| compound | space group | system | functional | remark | result |
|---|---|---|---|---|---|
| interstitial nickel within the layer of free-standing single-layer 1T-SnS<sub>2</sub> | - | - | DFT-HSE06 | the same atoms are lower as another defect; such sites, shapes and spins missed their lab check | total magnetic moment (spin only) in charge state +2 2 μB; Bader charge of Ni for the defect in charge state +2 0.87 e |
| decomposition of SiCl<sub>2</sub>I<sub>2</sub>* to SiClI<sub>2</sub>* and Cl* on the Sc/Si-terminated (010) surface of ScSi indexed with c < a < b | - | - | harmonic transition-state theory on RPBE//rev-vdW-DF2 | a lower path, on which other bonds change too, may exist; it probably has a faster way to split; only an estimate, as no saddle converged; a reactant or product has no intact minimum | log10 of the reverse rate constant in s⁻¹ at 300 °C, per site at unit coverages -16.3 |
| cobalt disilicide | Fm-3m, cubic | Ar bound to the Si vacancy, Ar coordinated by 4 Co and 6 Si, vacancy formation energy included, Ar referenced to Ar gas and removed Si to elemental Si | RPBE on rescaled r2SCAN geometries | not checked against measurements | solution energy without ZPE correction 7.56 eV; solution energy including r2SCAN zero-point energy 7.59 eV |
| monoclinic hafnium(IV) oxide | P2<sub>1</sub>/c, monoclinic | defect pair of a C dopant on an O site and a S dopant on an O site, charge -1, spin 1/2, on the O site with 4 Hf at a mean 2.20 Å and the O site with 3 Hf at a mean 2.08 Å, about C1 symmetry, nucleus: Hf with 6 O at 2.08 to 2.31 Å and 1 C at 2.17 Å, 2.17 Å from the atom with the most spin | PBEsol on HSE06 geometries | this charge is never the stable one; the isotropic part lacks core polarization | A<sub>iso</sub>(¹⁷⁷Hf) 165 MHz; ¹⁷⁷Hf anisotropic hyperfine parameter b (A∥ = a + 2b) 13.8 MHz |
| In on Ta's site in amorphous Ta50N32O18 | - | mean over sites | DFT-r2SCAN | a learned potential made the glass | net atomic charge of In from Bader analysis 0.47 e; volume enclosed by the zero-flux surfaces around In 15.8 Å3; magnetic moment of In 0 μB; nearest-neighbour distance from In 2.21 Å |
| single Bi adatom on bare rutile TiO2(110) | - | unreacted with the surface | DFT-PBEsol | the same calculation in r2SCAN+rVV10 missed its lab check; depends on the slab's thickness | adatom binding energy E<sub>b</sub>, free-atom reference (positive = bound) 1.04 eV |
| CH<sub>2</sub>CC(O)O(ads) → CHCC(O)O(ads) + H(ads) on the Ir(100) surface | - | - | RPBE//rev-vdW-DF2 | not checked against measurements | Δ<sub>r</sub>E for separately adsorbed species -0.15 eV |
| amorphous In-Ga-Zn oxide (In:Ga:Zn = 2:1:2) | - | Ga atom (bonded to 4 O; 3.75 Å from the defect) at an O vacancy holding one H (charge -1; as H on metal; the missing O was bonded to 1 In, 1 Ga and 1 Zn; nearest metals Ga at 1.5 Å, Zn at 1.9 Å, In at 2.0 Å, Zn at 3.4 Å and Zn at 3.7 Å) | LAK on r2SCAN geometries | such values missed their lab check; a learned potential made the glass; it may ionize in a larger cell; metals trap two of the electrons, and in HSE06 such forms are almost never as stable as charge +1 | C_Q (e²qQ/h) of ⁷¹Ga -20.0 MHz |
| reaction Mo((CH3)3CN)2(NH)* → Mo((CH3)3CNH)((CH3)3CN)N* on Mo/N-terminated β-Mo2N(001) | - | - | harmonic transition-state theory on rev-vdW-DF2 | this method missed its lab check on barriers | lg(k<sub>fwd</sub>/s⁻¹) at 200 °C -2.9; lg(k<sub>fwd</sub>/s⁻¹) at 300 °C 0.0; lg(k<sub>fwd</sub>/s⁻¹) at 400 °C 2.0; log10(k<sub>rev</sub>/s⁻¹) at 300 °C 1.5 |
| interstitial B near the interface of HfO2/SiO2 on Si(001) (model 2) | - | 0.0 Å into the amorphous SiO2 from interface 3, the second interface of SiO2 with HfO2, bonded to 2 O at charge +3, bonded to 2 Hf + 1 O at charge -1 | TASK | one site in one model; one charge is only metastable; the same calculation in HSE06 missed its lab check | defect level (0/-1) above E<sub>V</sub> of silicon 1.26 eV |
| InGaZnO4 | P2/m | Li on Zn's site next to W on In's site, Ga and Zn ordered in rows, charge +1, spin 1/2, on the In site with 6 O at a mean 2.19 Å, about C1 symmetry, nucleus: In with 6 O at 2.14 to 2.26 Å, 3.34 Å from the atom with the most spin | PBEsol on HSE06 geometries | sensitive to the k-mesh | ¹¹⁵In nuclear quadrupole coupling constant 150 MHz; spin density integrated over the atom's Voronoi cell 0.025 electrons |
| polar o-ZrO<sub>2</sub> with 6.25% of the cations replaced by Pr and 1.56% of the O sites left vacant as compensation | - | fully relaxed, one Zr<sub>30</sub>Pr<sub>2</sub>O<sub>63</sub> SQS, uniform switching through the tetragonal P4_2/nmc structure | DFT (LDA) | not checked against measurements | energy barrier to polarisation reversal, ΔE<sub>b</sub> 37.1 meV per formula unit; E<sub>reversed</sub> − E<sub>initial</sub> (dopants fixed in place) 29.3 meV per formula unit; ½ΔP on switching, c-axis component 47.8 μC/cm² |